Pca2_1 ZrO2 (011) slab in vacuum (8 cation layers), polarized along c, with OH⁻ and H⁺ bound to the positive and negative surfaces respectively, each at a coverage of 1 per 38 Å² / r²SCAN+rVV10 (remark: not checked against measurements; the bare film is only metastable) / total-energy change per pair of compensating surface charges, relative to the bare film, with H2O consumed (negative if favored): -2.824 eV
Pca2_1 Hf0.5Zr0.5O2 (101) slab in vacuum (8 cation layers), polarization along c, alternating Hf and Zr planes, biaxially strained by -1.5%, passivated with 1 OH⁻ (positive face) and 1 H⁺ (negative face) per 36 Å² cell / HSE06 on r²SCAN+rVV10 geometries (remark: not checked against measurements; the bare film is only metastable) / total-energy change per pair of compensating surface charges, relative to the bare film, with H2O consumed (negative if favored): -3.195 eV
a free-standing (001) film of 6 cation layers cut from tetragonal (P42/nmc) HfO2, indexed on a 3.6 × 3.6 × 5.2 Å cell, with 1 × (O replaced by NH) on each face per 25 Å² cell / PBEsol on r²SCAN+rVV10 geometries (remark: not checked against measurements; the bare film is only metastable; it may have no barrier to the lower form; only metastable) / energy per O-to-NH exchange on the clean film by reaction with NH3 and loss of H2O (products minus reactants): 0.932 eV